First-principles data

formula  symmetry  method  result
AuSmGe  P6$_3$mc, #186  r2SCAN meta-GGA  modulus of rigidity 44.7 GPa; E 116 GPa; Poisson's ratio ν 0.30; density 10.6 g/cm^3; incompressibility K 87.3 GPa; universal anisotropy factor A$_U$ 0.81
TiTaZn2  P4/mmm  r2SCAN meta-GGA  number of electrons in occupied 3d states per Ti atom 3.2; centre of gravity of the occupied Ti 3d states with respect to the Fermi energy -1.51 eV; number of electrons in occupied 5d states per Ta atom 4.5; centre of gravity of the occupied Ta 5d states with respect to the Fermi energy -2.10 eV; number of electrons in occupied 3d states per Zn atom 9.9; centre of gravity of the occupied Zn 3d states with respect to the Fermi energy -7.32 eV
Ce$_2$Br$_5$  P2$_1$/m, #11  r2SCAN+U  B/G 1.58; longitudinal acoustic velocity 2.82 km s⁻¹; shear wave velocity 1.65 km s⁻¹; mean acoustic wave velocity 1.83 km s⁻¹; Debye temperature θ$_D$ 170 K; amorphous limit of the lattice thermal conductivity 0.33 W/m-K
PtNi$_3$  Imm2, #44  r2SCAN meta-GGA  N(E$_F$) with SOC 1.06 per eV per atom; cohesive energy per atom with spin-orbit coupling (SOC) 4.73 eV/atom